Computed values

1. AlN(101̄0) passivated by one OH on each outermost Al and one H on each outermost N, after replacing 4.3 OH per nm² by Br, 0.93 nm² surface cell: r2SCAN+rVV10 (remark: the starting surface has a lower form) shift of the vacuum level from the unmodified surface, relative to the potential deep in the slab 1.04 eV
2. a rearranged form of amorphous Si3N4 with NH2 and NH, after adsorbing 6.9 HF per nm², 1.16 nm² cell: rev-vdW-DF2//r2SCAN+rVV10 (remark: a rebuilt layer, which a real surface needn't reach; one patch of a glass that a learned potential made; the starting surface has a lower form) shift of the vacuum level from the unmodified surface, relative to the potential deep in the slab 0.35 eV
3. hydroxylated MgO(111) with 3.3 of its 13.1 bridging OH groups per nm² replaced by F, 0.92 nm² surface cell: rev-vdW-DF2//r2SCAN+rVV10 shift of the vacuum level from the unmodified surface, relative to the potential deep in the slab 0.81 eV
4. H-terminated 4H-SiC(0001̄) (one H per top C atom) after adsorption of 3.1 HF per nm², 0.98 nm² surface cell: r2SCAN+rVV10 (remark: a rebuilt layer, which a real surface needn't reach; on the hexagonally stacked one of this polytype's two terraces; this method missed its lab check on level shifts) shift of the vacuum level from the unmodified surface, relative to the potential deep in the slab 0.85 eV
5. pristine a-Al₂O₃ after substitution of S for 5.4 O/nm², 1.11 nm² surface cell: rev-vdW-DF2//r2SCAN+rVV10 (remark: a rebuilt layer, which a real surface needn't reach; one patch of a glass that a learned potential made) shift of the vacuum level from the unmodified surface, relative to the potential deep in the slab 1.11 eV
6. F-terminated Si(111) (one F per top Si atom) with 6.9 F per nm² additionally adsorbed, 1.15 nm² surface cell: RPBE//r2SCAN+rVV10 (remark: a rebuilt layer, which a real surface needn't reach; r2SCAN+rVV10 missed its lab check on level shifts) shift of the vacuum level from the unmodified surface, relative to the potential deep in the slab -0.13 eV
7. HBr-treated MoO₃(010) (alpha phase, bare before treatment, 5.4 molecules adsorbed per nm²), 1.29 nm² surface cell: HSE06//r2SCAN+rVV10 (remark: a rebuilt layer, which a real surface needn't reach; the slab may be too thin) shift of the vacuum level from the unmodified surface, relative to the potential deep in the slab -0.55 eV
8. initially bare hexagonal La₂O₃(0001) surface with 2 Cl in place of each of 0.8 O per nm², 1.20 nm² surface cell: HSE06//r2SCAN+rVV10 shift of the vacuum level from the unmodified surface, relative to the potential deep in the slab 0.66 eV
9. HF-adsorbed rutile GeO₂(110) (surface density 0.9 HF nm⁻², no preadsorbed species), 1.07 nm² surface cell: HSE06//r2SCAN+rVV10 (remark: sensitive to the slab's thickness) shift of the vacuum level from the unmodified surface, relative to the potential deep in the slab -0.09 eV
10. initially bare InP(110), after adsorbing 16.3 O per nm², 1.47 nm² cell: HSE06//r2SCAN+rVV10 (remark: a rebuilt layer, which a real surface needn't reach; r2SCAN+rVV10 missed its lab check on level shifts) shift of the vacuum level from the unmodified surface, relative to the potential deep in the slab 1.28 eV
11. diamond(100)-(2×1), with one H on each dimer atom, after replacing 7.9 H per nm² by Br, 1.01 nm² surface cell: r2SCAN+rVV10 (remark: this method missed its lab check on level shifts) shift of the vacuum level from the unmodified surface, relative to the potential deep in the slab 2.07 eV
12. GaN(10-10), with one F on each top Ga and one H on each top N, after adsorbing 8.1 HF per nm², 0.99 nm² cell: RPBE//r2SCAN+rVV10 (remark: a rebuilt layer, which a real surface needn't reach) shift of the vacuum level from the unmodified surface, relative to the potential deep in the slab 0.51 eV